Simulation summary

Within r2SCAN, Sc3Pt4In(10-10) surface (space group R-3m, No. 166) (4.0 Å film) is found to have a surface energy σ of 1.5 J/m2.